We ran LAK ΔSCF on r2SCAN geometries on a Ga atom (with a share of the trapped electrons; neighbours O at 1.85, 1.93 and 1.97 Å; nearest metal Zn at 2.42 Å; 1.53 Å from the defect) at an O vacancy (charge 0; the missing O was bonded to 1 Ga and 3 Zn; nearest metals Ga at 1.5 Å, Zn at 1.5 Å, Zn at 2.6 Å, Zn at 2.7 Å and Ga at 3.6 Å) in amorphous InGaZnO4 (remark: not checked against measurements; a learned potential made the glass) and found that its Ga 2p XPS binding energy shift vs. the mean over Ga atoms in the defect-free film is -0.29 eV.